First-principles data

Zr6MoAg (C2/m) was studied in r2SCAN, where its atomic volume equals 21.2 Å^3/atom.
CaAu4Ag2 (I4/mmm) was studied in PET-OMat-S (machine-learned potential), where its atomic volume equals 20.1 Å^3/atom.
Within PET-OMat-S (machine-learned potential), InGa3AsSb3 (R3m) is found to have an atomic volume of 30.1 Å^3/atom.
Within SG4, CoCu4NiAl6 (P2/m) is found to have an atomic volume of 12.4 Å^3/atom.